Task: estimate the HSE06-D3(BJ)//r2SCAN+rVV10 with a ωB97M-V cluster correction result for the etch step (*O)2SiF2 + Cl2(g) → (*O)SiClF2 + *OCl (Cl2 breaking the Si-O back bond; once the site has reacted with 1 HF) on α-cristobalite SiO2(101) surface with a coverage of 4.9 F/nm² (in-plane cell area of 1.63 nm²) (remark: not checked against measurements).
Answer: binding energy of the reactant to the surface (negative if bound) -0.26 eV and E(product) − E(separated reactants) 1.11 eV